Calculated properties

## Mg2RuGa3 [R-3m]
r²SCAN results
nearest-neighbour Ru–Ga distance: 2.56 Å
nearest-neighbour Mg–Ga distance: 2.94 Å

## Pt5Au3 [Pmmm]
r²SCAN results
closest Pt–Pt contact distance: 2.77 Å
closest Au–Au contact distance: 2.81 Å

## Cs3PbHg2F9 [P-3m1]
r²SCAN results
nearest-neighbour Hg–F distance: 2.29 Å
nearest-neighbour Pb–F distance: 2.40 Å
nearest-neighbour Cs–F distance: 3.24 Å

## MnTaNbO6 [P21212]
r²SCAN+U results
nearest-neighbour Nb–O distance: 1.80 Å
nearest-neighbour Ta–O distance: 1.82 Å
nearest-neighbour Mn–O distance: 2.14 Å